DFT results

When solid Al2(C12H22N2Si2)(Me)4 (C12H22N2Si2 has SMILES C[Si](C)(C)[N-]c1ccccc1[N-][Si](C)(C)C) (molecular crystal, space group P2/c, Z = 2 in the primitive cell) is calculated with r2SCAN+rVV10//rev-vdW-DF2 (remark: the same calculation in rev-vdW-DF2 missed its lab check on differences between like compounds), the electronic energy change on sublimation (no vibrational terms) is 123.0 kJ/mol and the sublimation enthalpy at 298 K from the static energy with a −2RT correction is 118.0 kJ/mol.
We ran vdW-DF2 on SiH3(NMe2) adsorbed on W(110), with half a layer of O in threefold hollows (2×1) (undissociated, 0.88 molecules/nm²) (remark: not checked against measurements; partly dissociated, with a bond stretched by over 18%; at best metastable, as a reacted form is lower in r2SCAN+rVV10) and found that its adsorption energy E_ads (negative = exothermic) is -0.42 eV.